FeInCl3 (C2/c) was studied in r2SCAN+U+rVV10, where its largest atomic moment equals 3.55 μB, its magnetisation equals 0.00 T and its lead of parallel spins over the best other order equals -56.7 meV per magnetic atom. Within r2SCAN, Zr2Nb6C7 (zirconium niobium carbide) (No. 225) is found to have a density of 7.37 g/cm³, a cohesive energy of 7.62 eV/atom and a states at Fermi level of 0.32 per eV per atom. Within r2SCAN fit to orders, SrMnGe (strontium manganese germanide) (No. 129) (transition: Néel) is found to have a mean-field Néel temperature by the fit to orders of 984 K, a Curie-Weiss temperature by the fit to orders of -1277 K, a magnon bandwidth by the fit to orders of 111 meV and a magnon speed by the fit to orders of 20.2 km/s. Within HSE06, HgIn2SiTe4 (No. 121) is found to have a theoretical band gap of 0.39 eV. Within r2SCAN+rVV10, BaSrLaI7 (barium strontium lanthanum iodide) (No. 12) is found to have an energy above competing phases of 86 meV/atom. Within r2SCAN+rVV10, Cs2AgNbSe4 (cesium silver niobium selenide) (No. 70) is found to have a lesser of the donor's d share of the valence edge and the acceptor's d share of the conduction edge of 11 %. ScTh2PSe4 (No. 15) was studied in PBEsol, fully quasi-harmonic, where its mean linear thermal expansion at 300 K in the full quasi-harmonic approximation by PBEsol equals 10.4 10⁻⁶/K. Within HSE06, K2HgGeSe4 (No. 121) is found to have a theoretical band gap of 2.43 eV. Heusler ScCu2Ga (No. 225) was studied in PBE, where its bulk modulus equals 106 GPa. the W-Fe-Al compound WFeAl4 (No. 22) was studied in r2SCAN, where its energy of formation equals -0.12 eV/atom. NaLaS2 (sodium lanthanum sulfide) (No. 164) was studied in r2SCAN+rVV10, where its theoretical least direct gap equals 3.08 eV. the Hf-Rh-Sn compound HfRhSn (No. 216) was studied in r2SCAN, where its density equals 10.62 g/cm³, its cohesive energy equals 5.77 eV/atom and its states at Fermi level equals 1.19 per eV per atom. NaCu3Te2 (sodium copper telluride) (No. 166) was studied in r2SCAN, where its density equals 6.29 g/cm³, its energy above competing phases equals 59 meV/atom and its cohesive energy equals 3.17 eV/atom. 1T-PtS2 (No. 164) was studied in r2SCAN+rVV10, where its net moment equals 0.00 μB/atom. Li2ZnSiS4 (No. 121) was studied in HSE06, where its energy of formation equals -1.12 eV/atom. MnC2O5 (C2) was studied in PBE, where its density equals 1.90 g/cm³, its energy above competing phases equals 93 meV/atom and its cohesive energy equals 5.72 eV/atom.